{"formula": "In2Ga2STe3", "sg": "R3m", "case": "(11-20) surface, 8.3 Å film", "xc": "AM05", "remark": "doubtful: it includes the strain energy of another functional's geometry", "specific surface energy [J m-2]": 0.18}
{"formula": "GeSiCSn", "sg": "No. 25", "case": "(1 0 0) surface plane, 12.6 Å film", "xc": "PET-MAD-S 1.6 (machine-learned potential)", "specific surface energy [J m-2]": 0.90}